Sn4Pd15Mn (#123); r2SCAN meta-GGA; mean Bader charge (Mn): 0.97 e; mean Bader charge (Pd): -0.30 e; mean Bader charge (Sn): 0.88 e
ordered Sr0.5Ca0.5F2 (#141); r2SCAN meta-GGA; mean Bader charge (Sr): 1.71 e; mean Bader charge (Ca): 1.70 e; mean Bader charge (F): -0.85 e
Ca2SiSe4 (#40); r2SCAN+rVV10; mean Bader charge (Ca): 1.52 e; mean Bader charge (Si): 2.23 e; mean Bader charge (Se): -1.32 e
Ba2Na3B6O12F (#176); r2SCAN meta-GGA; mean Bader charge (Na): 0.89 e; mean Bader charge (Ba): 1.68 e; mean Bader charge (B): 2.40 e; mean Bader charge (O): -1.63 e; mean Bader charge (F): -0.87 e
La2ZnTi2O8 (P-4m2); r2SCAN meta-GGA; mean Bader charge (La): 2.13 e; mean Bader charge (Zn): 1.37 e; mean Bader charge (Ti): 2.31 e; mean Bader charge (O): -1.28 e
FeGe2O4 (#74); r2SCAN+U; mean Bader charge (Fe): 1.44 e; mean Bader charge (Ge): 1.89 e; mean Bader charge (O): -1.31 e
Ca2SrCl6 (#162); r2SCAN+rVV10; mean Bader charge (Sr): 1.66 e; mean Bader charge (Ca): 1.60 e; mean Bader charge (Cl): -0.81 e
GaCr3Nb2 (#166); r2SCAN meta-GGA; mean Bader charge (Nb): 0.70 e; mean Bader charge (Cr): -0.21 e; mean Bader charge (Ga): -0.77 e
Ca2MgSi2O7 (dicalcium magnesium disilicate) (#14); r2SCAN meta-GGA; mean Bader charge (Ca): 1.65 e; mean Bader charge (Mg): 1.75 e; mean Bader charge (Si): 3.30 e; mean Bader charge (O): -1.66 e
K4NdAc3S8 (R-3m); r2SCAN+rVV10; mean Bader charge (K): 0.81 e; mean Bader charge (Nd): 1.98 e; mean Bader charge (Ac): 2.06 e; mean Bader charge (S): -1.42 e
ZrSrSi3O9 (#188); r2SCAN meta-GGA; mean Bader charge (Sr): 1.73 e; mean Bader charge (Zr): 2.77 e; mean Bader charge (Si): 3.33 e; mean Bader charge (O): -1.61 e
La4Ir (I41/amd); r2SCAN meta-GGA; mean Bader charge (La): 0.58 e; mean Bader charge (Ir): -2.31 e